First-principles data

compound; system; method; remark; total segregation energy divided by the number of antisite atoms (from substitutional sites in bulk NiAl, negative if bound) [eV]
Ni replacing Al at an asymmetric grain boundary of CsCl-type NiAl (Σ = 75, boundary planes (3 -4 0) and (2 -11 10), misorientation angle 52.2°); lowest arrangement found, 6.5 antisite atoms per nm²; RPBE; "not checked against measurements; a lower structure may exist; may depend on the cell's size"; -0.42